Calculations on F-43m SiGe with [Bi_Si] = 1.5×10²¹ cm⁻³ (6.25% of Si sites) (ordered alloy, periodic dopants in charge state q = 0, undoped lattice parameters from r2SCAN, w/o SOC) with LAK on r2SCAN geometries (remark: not checked against measurements) yield a shift on doping of the lowest level into which the conduction band edge splits of -0.151 eV, a spectral weight of the lowest level into which the conduction band edge splits of 83 %, a shift on doping of the second-lowest level into which the conduction band edge splits of 0.310 eV and a spectral weight of the second-lowest level into which the conduction band edge splits of 13 %. Calculations on Ge (Fd-3m) with N on 3.12% of the Ge sites (1.4×10²¹ cm⁻³) (periodic array of neutral dopants, at the undoped r2SCAN lattice, no spin-orbit coupling, conduction band edge taken at L) with LAK on r2SCAN geometries (remark: not checked against measurements; the conduction band edge is ill-defined) yield a shift on doping of the lowest level into which the conduction band edge splits of -1.031 eV, a spectral weight of the lowest level into which the conduction band edge splits of 16 %, a shift on doping of the second-lowest level into which the conduction band edge splits of -0.101 eV, a spectral weight of the second-lowest level into which the conduction band edge splits of 66 %, a shift on doping of the third-lowest level into which the conduction band edge splits of 0.741 eV and a spectral weight of the third-lowest level into which the conduction band edge splits of 7 %. With TASK on r2SCAN geometries, we obtain for Bi-doped 3C-SiC (F-43m) with 6.25% of the C sites substituted (3.0×10²¹ cm⁻³) (periodically repeated neutral dopants, lattice constants fixed at the undoped r2SCAN values, no SOC) (remark: not checked against measurements) a shift on doping of the lowest level into which the conduction band edge splits of -1.506 eV, a spectral weight of the lowest level into which the conduction band edge splits of 30 %, a shift on doping of the second-lowest level into which the conduction band edge splits of 0.252 eV and a spectral weight of the second-lowest level into which the conduction band edge splits of 63 %. With HSE06 on r2SCAN geometries, we obtain for 4H-SiC (P63mc) with N on 1.56% of the C sites (7.6×10²⁰ cm⁻³) (periodic array of neutral dopants, site beside 4 Si (quasi-cubic), at the undoped r2SCAN lattice, site symmetry 3m, no spin-orbit coupling) (remark: not checked against measurements; another form is close in energy, and other methods may prefer it) a shift on doping of the lowest level into which the conduction band edge splits of -0.294 eV, a spectral weight of the lowest level into which the conduction band edge splits of 28 %, a shift on doping of the second-lowest level into which the conduction band edge splits of -0.019 eV and a spectral weight of the second-lowest level into which the conduction band edge splits of 66 %. With r2SCAN, we obtain for P63mc 4H-SiC with 1.56% substitution of C by Al (7.6×10²⁰ cm⁻³) (neutral impurity under periodic boundary conditions, hexagonal-layer site surrounded by 4 Si, site-symmetry group 3m, cell held at the undoped r2SCAN lattice, without spin-orbit coupling) (remark: not checked against measurements; another form is close in energy, and other methods may prefer it) a shift on doping of the lowest level into which the conduction band edge splits (minority spin) of -0.081 eV, a spectral weight of the lowest level into which the conduction band edge splits (minority spin) of 29 %, a shift on doping of the second-lowest level into which the conduction band edge splits (minority spin) of 0.032 eV and a spectral weight of the second-lowest level into which the conduction band edge splits (minority spin) of 66 %. With LAK on r2SCAN geometries, we obtain for F-43m GaAs with [C_Ga] = 1.4×10²¹ cm⁻³ (6.25% of Ga sites) (periodically repeated neutral dopants, lattice constants fixed at the undoped r2SCAN values, no SOC) (remark: not checked against measurements; its carriers are neither clearly free nor bound; the conduction band edge is ill-defined) a shift on doping of the lowest level into which the conduction band edge splits (majority spin) of -0.943 eV, a spectral weight of the lowest level into which the conduction band edge splits (majority spin) of 52 %, a shift on doping of the second-lowest level into which the conduction band edge splits (majority spin) of 0.614 eV and a spectral weight of the second-lowest level into which the conduction band edge splits (majority spin) of 40 %. With TASK on r2SCAN geometries, we obtain for 4H-SiC (P63mc) with As on 6.25% of the C sites (3.0×10²¹ cm⁻³) (periodic array of neutral dopants, site beside 4 Si (hexagonal), at the undoped r2SCAN lattice, site symmetry 3m, no spin-orbit coupling) (remark: not checked against measurements; another form is close in energy, and other methods may prefer it; its carriers are neither clearly free nor bound; the conduction band edge is ill-defined) a shift on doping of the lowest level into which the conduction band edge splits of -1.768 eV, a spectral weight of the lowest level into which the conduction band edge splits of 14 %, a shift on doping of the second-lowest level into which the conduction band edge splits of -0.200 eV, a spectral weight of the second-lowest level into which the conduction band edge splits of 14 %, a shift on doping of the third-lowest level into which the conduction band edge splits of 0.058 eV and a spectral weight of the third-lowest level into which the conduction band edge splits of 51 %. Calculations on the P6₃mc phase of ZnO with 1.39% of its zinc atoms replaced by antimony (5.9×10²⁰ cm⁻³) (non-SOC calculation, ordered array of charge-neutral dopants, undoped r2SCAN cell parameters, dopant point group 3m) with r2SCAN (remark: not checked against measurements; another form is close in energy, and other methods may prefer it) yield a shift on doping of the lowest level into which the conduction band edge splits of -0.863 eV, a spectral weight of the lowest level into which the conduction band edge splits of 32 %, a shift on doping of the second-lowest level into which the conduction band edge splits of 0.319 eV and a spectral weight of the second-lowest level into which the conduction band edge splits of 67 %. Calculations on 3C-SiC (F-43m) at a substitutional Al doping level of 4.5×10²⁰/cm³ (0.926% of C sites) (periodically repeated neutral dopants, lattice constants fixed at the undoped r2SCAN values, no SOC) with LAK on r2SCAN geometries (remark: not checked against measurements) yield a shift on doping of the lowest level into which the conduction band edge splits (minority spin) of -0.043 eV, a spectral weight of the lowest level into which the conduction band edge splits (minority spin) of 32 %, a shift on doping of the second-lowest level into which the conduction band edge splits (minority spin) of 0.024 eV and a spectral weight of the second-lowest level into which the conduction band edge splits (minority spin) of 66 %. With TASK on r2SCAN geometries, we obtain for GaAs (F-43m) with C on 1.56% of the Ga sites (3.4×10²⁰ cm⁻³) (periodic array of neutral dopants, at the undoped r2SCAN lattice, no spin-orbit coupling) (remark: not checked against measurements; the conduction band edge is ill-defined) a shift on doping of the lowest level into which the conduction band edge splits of -0.832 eV, a spectral weight of the lowest level into which the conduction band edge splits of 20 %, a shift on doping of the second-lowest level into which the conduction band edge splits of 0.101 eV and a spectral weight of the second-lowest level into which the conduction band edge splits of 74 %. With LAK on r2SCAN+rVV10 geometries, we obtain for nitrogen-doped 2H-MoSe<sub>2</sub> (P63/mmc) at a doping level of 6.7×10²⁰ atoms/cm³ (2.08% Se-site substitution) (layered bulk, periodic dopants (q = 0), undoped r2SCAN+rVV10 cell, w/o SOC) (remark: not checked against measurements; its carriers are neither clearly free nor bound) a shift on doping of the lowest level into which the conduction band edge splits (minority spin) of 0.025 eV, a spectral weight of the lowest level into which the conduction band edge splits (minority spin) of 60 %, a shift on doping of the second-lowest level into which the conduction band edge splits (minority spin) of 0.089 eV, a spectral weight of the second-lowest level into which the conduction band edge splits (minority spin) of 13 %, a shift on doping of the third-lowest level into which the conduction band edge splits (minority spin) of 0.166 eV and a spectral weight of the third-lowest level into which the conduction band edge splits (minority spin) of 13 %. With HSE06 on r2SCAN geometries, we obtain for 4H-SiC:In (P63mc, [In] = 1.0×10²¹ cm⁻³, 2.08% of Si sites) (neutral impurity under periodic boundary conditions, hexagonal-layer site surrounded by 4 C, site-symmetry group 3m, cell held at the undoped r2SCAN lattice, without spin-orbit coupling) (remark: not checked against measurements; another form is close in energy, and other methods may prefer it; its carriers are neither clearly free nor bound) a shift on doping of the lowest level into which the conduction band edge splits (minority spin) of 0.021 eV, a spectral weight of the lowest level into which the conduction band edge splits (minority spin) of 28 %, a shift on doping of the second-lowest level into which the conduction band edge splits (minority spin) of 0.070 eV, a spectral weight of the second-lowest level into which the conduction band edge splits (minority spin) of 57 %, a shift on doping of the third-lowest level into which the conduction band edge splits (minority spin) of 0.223 eV and a spectral weight of the third-lowest level into which the conduction band edge splits (minority spin) of 7 %. Calculations on Ge-doped InAs (F-43m, 6.6×10²⁰ cm⁻³, 3.7% of In sites substituted) (regular array of uncharged dopant atoms, r2SCAN+rVV10-optimized cell of the undoped host, spin-orbit effects omitted) with r2SCAN (remark: not checked against measurements; the doped cell's gap is inverted) yield a shift on doping of the lowest level into which the conduction band edge splits of -0.243 eV, a spectral weight of the lowest level into which the conduction band edge splits of 81 %, a shift on doping of the second-lowest level into which the conduction band edge splits of 0.627 eV and a spectral weight of the second-lowest level into which the conduction band edge splits of 17 %. Calculations on Ge:C (Fd-3m, [C] = 2.0×10²⁰ cm⁻³, 0.463% of Ge sites) (periodic charge-neutral doping, pristine r2SCAN lattice constants, SOC not included, using the L-valley conduction band edge) with r2SCAN (remark: not checked against measurements) yield a shift on doping of the lowest level into which the conduction band edge splits of -0.116 eV, a spectral weight of the lowest level into which the conduction band edge splits of 22 %, a shift on doping of the second-lowest level into which the conduction band edge splits of -0.008 eV and a spectral weight of the second-lowest level into which the conduction band edge splits of 74 %. With LAK on r2SCAN+rVV10 geometries, we obtain for 2H-WS2 (P63/mmc) with Cl on 1% of the S sites (3.7×10²⁰ cm⁻³) (bulk layered crystal, periodic array of neutral dopants, at the undoped r2SCAN+rVV10 lattice, no spin-orbit coupling) (remark: not checked against measurements; its carriers are neither clearly free nor bound; the conduction band edge is ill-defined) a shift on doping of the lowest level into which the conduction band edge splits (majority spin) of -0.120 eV, a spectral weight of the lowest level into which the conduction band edge splits (majority spin) of 54 %, a shift on doping of the second-lowest level into which the conduction band edge splits (majority spin) of 0.037 eV and a spectral weight of the second-lowest level into which the conduction band edge splits (majority spin) of 38 %.